compound; system; theory; remark; reaction energy ΔEr per molecule inserted into the monolayer (from 3.58 to 4.09 molecules/nm², negative if downhill) [eV]; reaction energy ΔEr per molecule inserted into the monolayer (from 4.09 to 4.77 molecules/nm², negative if downhill) [eV]
bare Mo(110) substrate; ordered monolayer of the thiol C11H22S (R-SH → RS* + ½ H2, R = undec-10-enyl); r²SCAN+rVV10 on rev-vdW-DF2 geometries; "not checked against measurements; a small difference, which magnifies errors"; -3.6; -3.4